Computed values

## TaMoN2 [P-3m1], substitutional tin impurity at the molybdenum site (site 1 of 2), 1 in 8
r2SCAN results
substitutional energy: 4.4 eV

## Pb2Si2Ge3C [Fmm2]
PBE results
remark: doubtful: it includes the strain energy of another functional's geometry
enthalpy of formation: 0.4 eV atom⁻¹

## TiS2 [P-3m1]
LDA results
Fermi-surface average of v_F: 3.574 10⁵ m/s

## Sc2InGaO6 [P-3m1], neutral interstitial copper atom, 30-atom cell
HSE06 results
remark: doubtful
total spin moment m_s of the cell: 0.500 μ_B
maximum site-projected spin moment: 0.172 μ_B